r2SCAN on r2SCAN+rVV10 geometries gives a surface Mo atom (bonded to O and 10 Mo, and to O and C of the adsorbate; 1.2 Å below the adsorbate-free surface's top heavy atom; one of 2 alike) beside intact adsorbed tricarbonyl(1,3-cyclohexadiene)ruthenium on Mo(110) slab with a p(2×1) array of O adatoms in threefold-coordinated hollows (½ monolayer) (surface coverage 0.89 nm⁻²) (remark: at best metastable, as a reacted form is lower) a ground-state partial charge on Mo from Bader analysis of 0.62 e and a Bader charge of Mo with the core hole (hole charge included) of 0.16 e.